Q: What does hybrid DFT (HSE06) give for V_S^{0} (3-fold site) in monoclinic AuSbOS (P21) (32-atom host supercell, chemical potentials taken from the elemental phases)?
A: The E_f is 0.80 eV.

Task: estimate the DFT-PBEsol result for V_Mg^{0} in cubic MgGa12 (Im-3) (52-atom supercell, Mg-rich conditions) (remark: doubtful: the cell's symmetry or starting geometry may have kept it from a lower structure).
Answer: E_f 0.25 eV

Q: What does DFT (r2SCAN) give for In_Cu^{0} (site 4 of 4) in triclinic AgCu3In (P-1) (30-atom host supercell, chemical potentials taken from the elemental phases)?
A: The E_f is 0.32 eV.

Q: What does DFT-PBEsol give for Mo_Ga^{0} in tetragonal MoGaO4 (I41md) (36-atom host supercell, chemical potentials taken from the elemental phases) (remark: doubtful)?
A: The E_f is -0.09 eV.